Compound & Symmetry & System & Functional & Remark & Top optical phonon [cm⁻¹] \\
\hline
SnZnN2 & R3m, #160 & - & PBE & without LO-TO splitting & 578 \\
chalcopyrite SnZnAs2 & - & under an applied pressure of 6 GPa & r2SCAN & without LO-TO splitting & 274 \\
ZnMgCl4 & P2/m, #10 & - & MACE-MPA-0+D3(BJ) (machine-learned potential) & without LO-TO splitting & 315 \\
GeYSbS4 & I-4m2, #119 & - & PBE & without LO-TO splitting & 248 \\